Calculated properties

- SrCl2·2H2O (C2/c): r2SCAN+rVV10 CBM effective mass 0.41 m_e